Simulation summary

HfZr4VN6 (space group No. 156) by GGA-PBEsol (remark: not the ground state; doubtful; without LO-TO splitting) -> highest zone-center phonon frequency 549 cm⁻¹